Calculations on Sc<sub>2</sub>CI<sub>2</sub> (R-3m, no. 166) with HSE06+D3 yield a calculated band gap of 0.6 eV.
Calculations on the (001) surface of Fe<sub>5</sub>Al<sub>6</sub> (Immm, no. 71) with r²SCAN+rVV10 yield a work function of 4.5 eV.
With HSE06+D3, we obtain for AlSe (P63/mmc) a net moment of 0.0 μB/atom.
Calculations on BaZnIn (C2/m, no. 12) with linear response in r²SCAN yield an electron-phonon coupling λ of 1.02.
Calculations on double perovskite Sr<sub>2</sub>AlNbO<sub>6</sub> (non-spin-polarized) with r2SCAN yield an energy of formation of -3.3 eV/atom.
With r²SCAN+U, we obtain for SrCoGe<sub>2</sub>O<sub>6</sub> (C2/c, no. 15) a bulk modulus of 109 GPa.
With Boltzmann equation in r²SCAN, we obtain for Cs3MnBr5 (I4/mcm) a mean width of the phonons, as a share of their frequency, at 300 K by the Boltzmann equation in r2SCAN of 14.62 %.
With r2SCAN, we obtain for LiTaO<sub>2</sub> (P6<sub>3</sub>/mmc, no. 194) a bulk modulus of 176 GPa.
With r2SCAN, we obtain for the (11-22) surface of trigonal BaSi<sub>2</sub> a work function of 3.0 eV.
Calculations on Lu<sub>2</sub>HgO<sub>4</sub> (C2/m, no. 12) (temperature: 300, grain: 20) with Boltzmann equation in PET-MAD, on a structure that the potential relaxed and DFT didn't yield a mean lattice thermal conductivity in grains of 20 nm at 300 K by the Boltzmann equation in a learned potential of 2.09 W/(m K).
With r2SCAN, we obtain for Fe<sub>5</sub>Co<sub>24</sub> (I-43m, no. 217) a bulk modulus of 210 GPa.
With r2SCAN, we obtain for ordered ScSe<sub>0.75</sub>S<sub>0.25</sub> (Cmmm, no. 65) a shear modulus of 47 GPa and a Young's modulus of 120 GPa.